DFT results

When RbSmP₄O₁₂ [C2/c, No. 15] is calculated with r²SCAN, the mean Rb on-site force constant is 34 N/m, the mean Sm on-site force constant is 220 N/m, the mean P on-site force constant is 1035 N/m and the mean O on-site force constant is 387 N/m.

When In₅Bi₃ [I4/mcm, No. 140] is calculated with PBEsol with spin–orbit coupling, the ωp is 2.9 eV, the vF,rms is 0.44 ×10⁶ m/s, the logarithmic average phonon frequency ω_log is 4.7 meV, the root-mean-square phonon energy ħω_2 weighted by electron–phonon coupling is 6.5 meV, the λ⟨ω²⟩ is 47 meV² and the phonon energy at which the cumulative electron-phonon coupling λ(ω) reaches half its total is 4.7 meV.

When Na₂ZnGeO₄ [Pc, No. 7] is calculated with r²SCAN, the peak electromechanical coupling k² of the shear thickness mode is 22.8 %, the largest effective transverse piezoelectric coefficient of a clamped film is 1.13 C/m² and the largest energy harvesting figure of merit e31,f²/ε is 19.0 GPa.

We ran r²SCAN on LaPd₂Si₂ [I4/mmm, No. 139] and found that its % change in a per 1% change in cell volume is 0.38 and its percent c-axis strain at 1% volumetric strain is 0.24.